- bixbyite indium sesquioxide (Ia-3), sulfur incorporated on the oxygen sublattice, charge +1, spin 1/2, about C1 symmetry, nucleus: In with 5 O at 2.09 to 2.22 Å and 1 S at 2.81 Å, 2.81 Å from the atom with the most spin: DFT-HSE06 (remark: this charge is never the stable one; the isotropic part lacks core polarization) ¹¹⁵In isotropic hyperfine constant -49.1 MHz, ¹¹⁵In anisotropic HF coupling A<sub>aniso</sub> (A∥ = A<sub>iso</sub> + 2A_aniso) 8.66 MHz
- InGaZnO<sub>4</sub> (indium gallium zinc oxide) (P2/m), nitrogen-aluminum pair (N<sub>O</sub>–Al<sub>Zn</sub>), Ga and Zn ordered in rows, charge +1, spin 1/2, on the O site with 2 Ga and 2 Zn at a mean 2.03 Å, about Cs symmetry, nucleus: In with 6 O at 2.15 to 2.23 Å, 3.19 Å from the atom with the most spin: DD-PBE0 on HSE06 geometries (remark: the isotropic part lacks core polarization) ¹¹⁵In isotropic hyperfine constant -20.0 MHz, ¹¹⁵In anisotropic HF coupling A<sub>aniso</sub> (A∥ = A<sub>iso</sub> + 2A_aniso) -0.40 MHz